formula	symmetry	method	remark	mixing enthalpy with respect to P4/nmm ZrOTe and P4/nmm ZrOS [meV per atom]
Zr2O2TeS	Imma	r2SCAN	doubtful: it includes the strain energy of another functional's geometry	33.31
tetragonal O4STe3Zr4	I4mm, No. 107	HSE06+D3	doubtful: the cell and its end members may not have kept one structure	32.45